Calculated properties

compound	symmetry	system	method	remark	E<sub>bind</sub> for the most energetically favourable geometry found (positive if bound) [eV]
cubic Cu	Fm-3m	substitutional S-S pair on Cu sites, 108-site supercell	PBEsol on rescaled r2SCAN geometries	the same calculation in r2SCAN missed its lab check on indium's pairs in Cu and Ag; the two sharing one site, which wasn't tried, may be lower; the interaction reaches far, so further shells and periodic images may matter	0.301